Computed values

## NbAl3 in I4/mmm, Zr migration by the vacancy mechanism, on Al's site, paired with a vacancy of Al
r2SCAN results
μ(Zr) at the transition state: 0 μB
V_rel (saddle point): 9.1 Å³
nearest zirconium-aluminum distance at the transition state: 2.78 angstrom
nearest zirconium-niobium distance at the transition state: 2.85 angstrom